| formula | symmetry | theory | result |
|---|---|---|---|
| LuNiSn4 | Cmmm | r2SCAN | width of the hyperbolic range of photon energy 0.00 eV; chroma C* 4; lightness L* 82; redness a* 1; yellowness b* 3; least plasma energy over polarisations 2.55 eV |
| NiPdSb2 | P-3m1 | r2SCAN | width of the hyperbolic range of photon energy 0.00 eV; chroma C* 12; lightness L* 83; redness a* 1; yellowness b* 12; least plasma energy over polarisations 4.67 eV |
| Cu4LiZr | F-43m | r2SCAN | width of the hyperbolic range of photon energy 0.00 eV; chroma C* 11; lightness L* 79; redness a* 6; yellowness b* 9; least plasma energy over polarisations 4.05 eV |
| CaSn4 | I4/m | r2SCAN | width of the hyperbolic range of photon energy 0.00 eV; chroma C* 3; lightness L* 89; redness a* 0.00; yellowness b* -2; least plasma energy over polarisations 4.43 eV |
| CCdTh3 | Pm-3m | r2SCAN | width of the hyperbolic range of photon energy 0.00 eV; chroma C* 1; lightness L* 83; redness a* -1; yellowness b* 0.00; least plasma energy over polarisations 4.38 eV |
| Li12BaHg | Fm-3c | r2SCAN | width of the hyperbolic range of photon energy 0.00 eV; contrast of the reflectance between polarisations at 555 nm 0 points; ratio of the second-greatest to the greatest of the three principal plasma energies 1 |
| MgPtSn | R-3m | r2SCAN | width of the hyperbolic range of photon energy 0.00 eV; chroma C* 12; lightness L* 81; redness a* -4; yellowness b* 11; least plasma energy over polarisations 5.57 eV |
| BCaNPd | P4/nmm | r2SCAN | width of the hyperbolic range of photon energy 0.52 eV; chroma C* 5; lightness L* 63; redness a* 5; yellowness b* -2; least plasma energy over polarisations 0.81 eV |